Simulation summary

Formula & Space group & Case & Theory & Remark & Result \\
\hline
monoclinic HfO₂ & P2₁/c, No. 14 & defect pair of a Si dopant on a Hf site and a Nb dopant on a Hf site, charge -2, spin 1/2, about C1 symmetry, nucleus: O with 1 Si at 1.70 Å and 2 Hf at 2.11 to 2.15 Å, 4.55 Å from the atom with the most spin & PBEsol on HSE06 geometries & may be spin-contaminated & Fermi contact hyperfine coupling a_iso of ¹⁷O 26.9 MHz; anisotropic part b of the ¹⁷O hyperfine interaction (A∥ = a_iso + 2b) 6.85 MHz; quadrupolar coupling constant χ of oxygen-17 2.20 MHz; Voronoi spin population of the atom -0.040 electrons \\
sapphire (Al₂O₃) & - & defect pair of an Al vacancy and a Ca dopant on an Al site, charge -3, spin 1/2, about C1 symmetry, nucleus: O with 2 Al at 1.79 to 1.83 Å and 1 Ca at 2.07 Å, with the most spin & hybrid DFT (HSE06) & - & Fermi contact hyperfine coupling a_iso of ¹⁷O -79.8 MHz; anisotropic part b of the ¹⁷O hyperfine interaction (A∥ = a_iso + 2b) -106 MHz; quadrupolar coupling constant χ of oxygen-17 -12.5 MHz; quadrupole asymmetry parameter 0.29; Voronoi spin population of the atom 0.673 electrons; integrated s spin density inside the atomic PAW sphere 0.014 electrons \\